Calculated properties

formula & space group & system & theory & remark & net spin moment [μB per atom] \\
\hline
CrV2MoO6 & R3 & -2.4% biaxial strain in the (0001) plane, other dimensions held & PBEsol & - & 0.05 \\
Cu3Au-type InNi3 & - & - & rVV10 & - & 0.18 \\
Lu2Ni3MnGe4 & P-4m2 & - & MS-PBEl & doubtful & 0.28 \\
CoLa2MgO6 & R-3 & +1.6% strain along the [0001] axis, no transverse cell relaxation & SOGGA11 & - & 0.10 \\